Simulation summary

| formula | case | theory | remark | harmonic vibrational wavenumber ν̃ [cm⁻¹] |
|---|---|---|---|---|
| (101)-oriented alpha-cristobalite SiO₂ with 4.9 Q3 Si-OH surface sites per nm² | band of the Si-O stretch of OH bonded to Si (mixed with the bend of OH bonded to Si; motion of the slab's own bonds; the higher in wavenumber of 2 such; one mode per cell) at the reacting site before the step O-SiMe3* + SiH2Cl2 → O-SiH2Cl* + SiMe3Cl (earlier: SiMe3(NMe2) binds at O-H and loses NMe2 as HNMe2), slab model with a cell area of 1.6 nm² | DFT-PBEsol | such values missed their lab check in r2SCAN+rVV10 | 928 |